Simulation summary

adsorbed WF₆ on β-Si₃N₄(0001) terminated with 6.0 Cl plus 6.0 NH per nm², coverage 0.67 per nm², reacted: split into WF5Cl (with Cl from the surface, unbound) and F (on Si), 1 W-F bond opened; HSE06-D3//r²SCAN+rVV10 (remark: not checked against measurements; other products may be lower); reactive adsorption energy from the gas (negative if exothermic) -0.66 eV
gas-phase dissociative electron attachment e⁻ + La(NEtMe)2(OH) → La(NEtMe)(OH) + NEtMe⁻; B2GP-PLYP-D3(BJ)//ωB97X-D3(BJ) (remark: not checked against measurements); thermochemical threshold energy at 0 K 2.86 eV
Y interstitial in a-HfO₂, q = +3, E_F = E_g/2 above the VBM, average of the lowest-energy sites of all cells; r²SCAN+rVV10 on r²SCAN geometries (remark: not checked against measurements; a learned potential made the glass; the glass settled further in some cells); solution energy (against bulk Y) -5.36 eV; solution energy (against a free Y atom) -9.69 eV
reaction Ti(N(CH3)2)3(Cp)* + H* → Ti(N(CH3)2)2(Cp)* + HN(CH3)2* on Si/Ti-terminated C54-TiSi2(131) (axes a < b < c); harmonic transition-state theory on r²SCAN+rVV10//rev-vdW-DF2 (remark: the same calculation in rev-vdW-DF2 missed its lab check on barriers; only an estimate, as no saddle converged); log10 of the backward rate constant in s⁻¹ (300 °C, per site at unit coverages) -16.2
monoclinic HfO2 (space group P21/c), interstitial As, charge +3, no free-carrier scattering, 1e20 defects/cm³, averaged over directions; PBEsol (partly with r²SCAN force constants) + T-matrix and Boltzmann transport (remark: the same calculation in r2SCAN missed its lab check on dopants that give free carriers; the defect's scattering is probably a little low; the host's anharmonic force constants fit less well than usual); lattice thermal conductivity at 300 K (with only the defect's force-constant change, as if it had no mass) 9.56 W/(m K)
(CH3)3CNH2 adsorbed on Ru(0001) precovered with 11.8 F per nm², 1.02 nm² cell; optB88-vdW//rev-vdW-DF2 (remark: the same calculation in rev-vdW-DF2 missed its lab check on clean surfaces); adsorption energy (negative if bound) -2.04 eV; change in adsorption energy from the clean surface (positive if weaker) -0.56 eV
Pt(111)-supported Sb3 cluster, most stable three-dimensional or standing geometry; r²SCAN+rVV10 (remark: the program warned about an electronic state); shortest Sb-Sb distance within the cluster 2.77 Å; shortest distance to a surface Pt atom 2.57 Å; net Bader charge on the cluster 1.21 e; net Hirshfeld spin moment on the cluster 0.0 μB; adhesion energy against the free cluster frozen in this shape (positive if bound) 7.04 eV
MgZn7Se8 (space group F-43m), Cu on Zn's site, an ordered alloy, on the 4b site with 4 Se neighbours at a mean 2.47 Å; r²SCAN with HSE06 band edges (remark: a further charge may be stable; this method missed its lab check); highest stable charge 0.00 e; lowest stable charge -1 e
polar orthorhombic Hf₀.₂₅Zr₀.₇₅O₂ (space group 29) with cation-site Y at 6.25% and compensating O vacancies on 1.56% of the O sublattice, σ = 0, single SQS configuration, Zr₂₃Hf₇Y₂O₆₃; r²SCAN+rVV10; mean Born effective charge of Y 3.98 e; mean Born effective charge of Zr 5.32 e; mean Born effective charge of Hf 5.22 e; mean Born effective charge of O -2.65 e
Ti₂AlN (space group No. 194), MAX phase, (0001)[2-1-10] shear, other stresses relaxed; DFT-r2SCAN; strain energy (at 1.4% shear strain) 1.1 meV/atom; strain energy (at 3.5% shear strain) 6.9 meV/atom; strain energy (at 7% shear strain) 26.8 meV/atom; strain energy (at 10.5% shear strain) 57.8 meV/atom; strain energy (at 12.2% shear strain) 76.4 meV/atom; strain energy (at 14% shear strain) 96.3 meV/atom
Ga₇AlAs₈ (space group No. 216), Ir_{Al} center, chemically ordered alloy, elemental reservoirs (Δμ_i = 0 for all species); r²SCAN with HSE06 band edges (remark: a lower state may be missing; not checked against measurements); formation energy with Fermi level in mid gap 2.79 eV; most stable charge with Fermi level in mid gap 0.00 e
fourth intermediate in the aqueous cleavage of the Si-O bond of Si(OSiH3)2F-OSiH3 (a cluster model of SiO2) by water (helped by F⁻), 3 further explicit waters, etchant at 1 mol/L, associative path; at this point: adduct; B3LYP-D4/C-PCM; Si-O distance (bond to the leaving group) 1.897 Å
Rh₂Si (space group No. 62), Co₂Si-type, b < a < c, (010)[100] shear, all other stress components relaxed; DFT-r2SCAN; strain energy (at 15.8% shear strain) 113.7 meV/atom; strain energy (at 17.5% shear strain) 131.6 meV/atom
gaseous Sc(NMe2)2(OH)⁺, doublet, cation of: bis(dimethylamido)(hydroxo)scandium; ωB97X-D3(BJ); zero-point energy 4.762 eV
w-AlN, Ti_{Al}-Hᵢ complex, charge -1, spin 1/2, about Cs symmetry, nucleus: N with 3 Al at 1.85 to 1.86 Å and 1 Ti at 2.13 Å, 2.13 Å from the atom with the most spin; r²SCAN on HSE06 geometries; quadrupole coupling eQVzz/h of ¹⁴N -0.52 MHz; net spin on the atom (in its Voronoi cell) 0.027 electrons
amorphous InGaO_x (In/Ga = 1/1), O atom (bonded to 3 In at 2.02 to 2.09 Å), sample 6, generated by quenching, no defect introduced; LAK on r²SCAN geometries (remark: such values missed their lab check; a learned potential made the glass); quadrupole coupling C_Q of ¹⁷O 4.10 MHz
alpha-Al₂O₃ (space group No. 167), C_{Al}-Zn_{Al} complex, charge +3, spin 3/2, about C3 symmetry, nucleus: O with 4 Al at 1.87 to 2.00 Å, 2.28 Å from the atom with the most spin, mean of 3 alike; DFT-HSE06 (remark: a state with opposed spins is lower; the ground state is unsure); principal ¹⁷O hyperfine value (smallest in size) -1.08 MHz; principal ¹⁷O hyperfine value (middle in size) -1.13 MHz; principal ¹⁷O hyperfine value (largest in size) -28.8 MHz; core-polarization part of the isotropic ¹⁷O hyperfine coupling 7.57 MHz
reaction CoCp2* → Co(cyclo[CCHCHCHCH])(Cp)* + H* on Co/Si-terminated CoSi(100) precovered with 10.2 H per nm², supercell area of 1.56 nm²; rev-vdW-DF2 (remark: this method missed its lab check on clean surfaces' barriers; includes a transfer of charge that depends on the cell, and is probably overstated); activation barrier from the adsorbed reactant 0.44 eV
polar Pca2₁ HfO₂ with cation-site fractions of 3.12% Si and 3.12% Ce, 0 GPa, Hf₃₀SiCeO₆₄ quasirandom supercell, single configuration, single domain, 1-axis on the long axis, 3-axis on the polarization vector as defined from cubic fluorite; DFT (LDA) (remark: not checked against measurements); elastic constant C44 89 GPa; elastic constant C55 88 GPa; elastic constant C66 129 GPa
NH2 adsorbed on hydroxylated monoclinic ZrO2(-111), with 2.3 terminal OH, 2.3 bridging OH and 2.3 H2O per nm², coverage 0.75 per nm², intact; rev-vdW-DF2//r²SCAN+rVV10 (remark: not checked against measurements); adsorption energy (negative if bound) -1.07 eV
zinc-blende CdTe, Ni_{Cd} center; r²SCAN+rVV10; unpaired electrons (charge 0) 2; unpaired electrons (charge -1) 1; local moment on the Ni atom (charge 0, in its PAW sphere) 1.31 μB; local moment on the Ni atom (charge -1, in its PAW sphere) 0.86 μB
amorphous Ga-Zn oxide (Ga:Zn = 5:1), Ga atom (neighbours O at 1.81, 1.84, 1.86 and 1.86 Å; nearest metal Ga at 2.99 Å; 4.68 Å from the defect) at an O vacancy holding one H (charge 0; as H on metal; the missing O was bonded to 3 Ga; nearest metals Ga at 2.0 Å, Ga at 2.0 Å, Ga at 2.1 Å, Ga at 3.2 Å and Ga at 3.4 Å); DFT-r2SCAN (remark: a learned potential made the glass; it may ionize in a larger cell; this form is never the stable one in HSE06); net s spin on the atom (in its PAW sphere) 0.010 electrons; net p spin on the atom (in its PAW sphere) 0.004 electrons; net d spin on the atom (in its PAW sphere) 0.001 electrons
thermal ALD of NiSi on Ni/Si-terminated NiSi(010) (axes b < a < c) from NiCl₂, then SiH₃Cl, doses: 10 Pa for 2 s then 100 Pa for 10 s, with 5 s purges; a mean-field microkinetic model on r²SCAN+rVV10//rev-vdW-DF2 (worse than guessing on published processes) (remark: this model missed its lab check; growth may be false or begin too cold, as the functionals may put it too far downhill; growth from the precursor alone may be false; some by-products' volatility is assumed; saturation is unsure, as dense layers rebuild the surface; self-limited growth, off the film's composition; the amount may depend on the film's assumed reach); net Ni growth per cycle (100 °C) 23 atoms/nm²; net Si growth per cycle (100 °C) 45 atoms/nm²; net Ni growth per cycle (200 °C) 30 atoms/nm²; net Si growth per cycle (200 °C) 59 atoms/nm²
Ta(110) with a terrace Cl coverage of 0.8 nm⁻², etch step *TaOCl + *Cl → TaOCl2(g) (the Ta is an adatom, and takes Cl from the terrace), 1.23 nm² supercell; RPBE//r²SCAN+rVV10 (remark: not checked against measurements; a higher saddle may lie on the way); activation barrier 1.00 eV; reverse barrier (from the adsorbed products) 0.11 eV
gas-phase dissociative ionization e⁻ + TeMe(OSiMe3) → TeMe + OSiMe3⁺ (rearranged) + 2 e⁻; CCSD(T)//ωB97X-D3(BJ) (remark: not checked against measurements); thermochemical threshold energy at 0 K 8.87 eV
C (space group No. 227), N_{C}-S_{C} complex, charge 0, spin 1/2, about Cs symmetry, nucleus: S with 3 C at 1.67 to 1.77 Å, part of the defect and with the most spin; DFT-HSE06 (remark: this charge is never the stable one); quadrupole coupling eQVzz/h of ³³S 33.4 MHz; field-gradient asymmetry η 0.54; net spin on the atom (in its Voronoi cell) 0.273 electrons; net s spin on the atom (in its PAW sphere) 0.004 electrons; net p spin on the atom (in its PAW sphere) 0.107 electrons; net d spin on the atom (in its PAW sphere) 0.090 electrons
reaction Al(CH₃CH(CH₂)CH₃)2(Cp)* → Al(CH₃CH(CH₂)CH₃)2* + (Cp)* on Al-terminated Ni₂Al₃(10-11); harmonic transition-state theory on r²SCAN+rVV10//rev-vdW-DF2 (remark: the same calculation in rev-vdW-DF2 missed its lab check on barriers; an adsorbate's ring lies on the surface, and has nearly left its metal); log10 of the forward rate constant in s⁻¹ (200 °C) 8.8; log10 of the forward rate constant in s⁻¹ (300 °C) 9.5; log10 of the forward rate constant in s⁻¹ (400 °C) 10.0
rutile TiO₂, Ru_{Ti} center, charge +2, spin 1, about C2 symmetry, nucleus: Ti with 6 O at 1.89 to 2.13 Å, 3.66 Å from the atom with the most spin, mean of 2 alike; r²SCAN on HSE06 geometries (remark: hardly checked against measurements for such a metal; in a test radical the isotropic part was over 25% off the all-electron value); isotropic ⁴⁷Ti hyperfine coupling a -1.53 MHz; axial ⁴⁷Ti hyperfine coupling b (A∥ = a + 2b) -0.26 MHz
Cl-substituted In₂O₃ (Ia-3, 1.04% of O atoms replaced, dopant density 4.8×10²⁰ cm⁻³), without spin-orbit coupling, periodic arrangement of neutral dopant atoms, undoped bulk r2SCAN cell dimensions; LAK on r²SCAN geometries (remark: not checked against measurements); dopant scattering potential for electrons (rms matrix element times cell volume, between states 0.54 Å⁻¹ apart and 0.99 eV from the band edge) 15 eV Å³
4H-polytype SiC(000-1) with one H atom bonded to each outermost C, etch step (*Si)3CH + F(g) → (*Si)3C• + HF(g) (F• taking H), 0.98 nm² supercell; r²SCAN+rVV10 (remark: on the hexagonally stacked one of this polytype's two terraces; the gas has taken charge in one state, which semilocal DFT tends to put too low); zero-point correction to the adsorption energy before reaction -0.02 eV
Si(100)-(2×1), with one OH and one H on each dimer, and every OH on the same side of the row, reaction O-H* + O-InMe2* → (O)2InMe* + CH4 (later ligand exchange; following O-H* + InMe3 → O-InMe2* + CH4; the grafted In is bonded to one O and one OH of the surface), 1.18 nm² cell; r²SCAN+rVV10 (remark: not checked against measurements); reaction energy (to the separated products) 0.02 eV; reaction energy (to the adsorbed products, before desorption) -0.21 eV; desorption energy of the gaseous product 0.22 eV
magnesium- and molybdenum-codoped HfO₂, space group Pbcn (No. 60), cation-site fractions 3.12% Mg and 3.12% Mo, σ = 0, single SQS configuration, Hf₃₀MgMoO₆₄; HSE06 on r²SCAN+rVV10 geometries (remark: not checked against measurements); energy relative to the polar Pca21 phase -19.7 meV per formula unit